Calculated properties

| formula | case | method | remark | result |
|---|---|---|---|---|
| Si(100)-(2×1), with one Cl on each dimer atom | C atom (in C4H8O; bonded to 2 H and 2 C; one of 2 alike) of reacted butanal (inserted into a surface Si-Si bond), coverage 0.85 per nm² | r2SCAN on r2SCAN+rVV10 geometries | other products may be lower | Bader charge of C (ground state) 0.03 e; Bader charge of C (with the core hole, counting its charge) -1.09 e; adsorbate's gain of Bader electrons with the core hole (which overstates the charge transfer) 0.16; range of the initial-state C 1s shifts over the like atoms (highest less lowest) 0.31 eV |
| α-cristobalite SiO2(101) with 4.9 Q³ silanols/nm² | C atom (in C3H8Si; bonded to 2 H and Si) of the adsorbed product of the step O-SiMe3* + H → O-SiMe2(CH2)* + H2 (earlier: SiMe3(NMe2) binds at O-H and loses NMe2 as HNMe2), θ = 0.61 nm⁻² | r2SCAN on r2SCAN+rVV10 geometries | the product may have lower forms | Bader charge of C (ground state) -0.84 e; local spin moment of C (ground state) 0.44 μB |
| 0.25 ML O(hcp)/Ru(0001)-(2×2) | C atom (in C3H7ClSi; bonded to 2 H, C and Si) of reacted Si(nPr)Cl3 (split into C3H7ClSi (on O and Ru) and 2 × Cl (on Ru)), θ = 0.99 nm⁻² | r2SCAN on r2SCAN+rVV10 geometries | other products may be lower | Bader charge of C (ground state) -0.69 e; Bader charge of C (with the core hole, counting its charge) -1.36 e; adsorbate's gain of Bader electrons with the core hole (which overstates the charge transfer) 0.72 |
| bare CoSi2(111), ending in a Si-Co-Si trilayer | C atom (in C4H12NSi; bonded to 2 H, N and C; one of 2 alike) of reacted SiH3(NEt2) (split into C4H12NSi (on Co and Si) and H (on Co and Si)), coverage 0.91 per nm² | r2SCAN on r2SCAN+rVV10 geometries | other products may be lower | Bader charge of C (ground state) 0.31 e; Bader charge of C (with the core hole, counting its charge) -0.78 e; adsorbate's gain of Bader electrons with the core hole (which overstates the charge transfer) 0.46; range of the initial-state C 1s shifts over the like atoms (highest less lowest) 0.07 eV |
| clean (100)-oriented TiN surface | C atom (bonded to 3 H and C) of intact adsorbed SiMe3(OEt), θ = 0.86 nm⁻² | r2SCAN on r2SCAN+rVV10 geometries | - | Bader charge of C (ground state) 0.02 e |
| Mo(110)-(2×1)-O (θ = 1/2, 3-fold hollow sites) | C atom (bonded to O and Ru) of intact adsorbed tricarbonyl(2,3-dimethylbutadiene)ruthenium, θ = 0.89 nm⁻² | r2SCAN on r2SCAN+rVV10 geometries | at best metastable, as a reacted form is lower | Bader charge of C (ground state) 1.06 e; Bader charge of C (with the core hole, counting its charge) 0.41 e; adsorbate's gain of Bader electrons with the core hole (which overstates the charge transfer) 0.92 |
| hydroxylated α-Al2O3(0001) slab carrying 15.3 bridging OH groups per square nanometer of surface | C atom (in C12H30HfN3; bonded to 2 H, N and C; one of 6 alike) of the adsorbed product of the step O-H* + Hf(NEt2)4 → O-Hf(NEt2)3* + HNEt2, θ = 0.73 nm⁻² | r2SCAN on r2SCAN+rVV10 geometries | the product may have lower forms | Bader charge of C (ground state) 0.33 e; Bader charge of C (with the core hole, counting its charge) -0.74 e; adsorbate's gain of Bader electrons with the core hole (which overstates the charge transfer) 0.13; range of the initial-state C 1s shifts over the like atoms (highest less lowest) 0.39 eV |
| amorphous HfO2 with 6.7 OH per nm² | C atom (bonded to 3 C) of intact adsorbed benzaldehyde, coverage 0.84 per nm² | r2SCAN on r2SCAN+rVV10 geometries | one small patch, and a learned potential made the glass | Bader charge of C (ground state) 0.00 e; Bader charge of C (with the core hole, counting its charge) -1.26 e; adsorbate's gain of Bader electrons with the core hole (which overstates the charge transfer) 0.14 |